Calculated properties

Formula & Symmetry & Theory & Result \\
\hline
Y2Ge3N4 & P2221 & r2SCAN & net spin moment 0.00 μ_B/atom \\
B1 Be4 C2 N1 & R$\bar{3}$m & r2SCAN & density 2.28 g/cm^3; energy above the convex hull of competing phases 279 meV per atom; E$_{coh}$ 5.46 eV per atom \\
Be1 Ga2 Te2 & Ibam & r2SCAN+rVV10 & net spin moment 0.00 μ_B/atom \\
Ca2AgAuAs2 & Pmmn & r2SCAN & heat of formation -0.92 eV per atom \\